First-principles data

hybrid DFT (HSE06) run on BaV2P2 (#139) finished: calculated VBM–CBM gap = 0.0 eV
DFT (r2SCAN) run on SrPb2Te3 (#164) finished: calculated VBM–CBM gap = 1.6 eV
DFT (r2SCAN) run on RuNi (#156) finished: calculated VBM–CBM gap = 0.0 eV
HSE03 run on WMo3 (Immm), on the lattice of TiMo3 finished: calculated VBM–CBM gap = 0.0 eV
DFT (LDA) run on ordered GaAs0.25Sb0.75 (#38) finished: calculated VBM–CBM gap = 0.0 eV [measured: GaAs0.25Sb0.75 (alloy, F-43m): band gap 0.68 eV (polycrystal, 300 K, optical)]
OFR2 run on Ba2CaAl2As4 (C2/m) finished: calculated VBM–CBM gap = 0.4 eV
r²SCAN+SOC run on Hf2Ti2CN2 (#44) finished: calculated VBM–CBM gap = 0.0 eV
hybrid DFT (HSE06) run on LaScS2 (#123) finished: calculated VBM–CBM gap = 0.0 eV